FeGa8B8F31 (P1) was studied in DFT-HSE06, where its computed least direct gap equals 2.25 eV.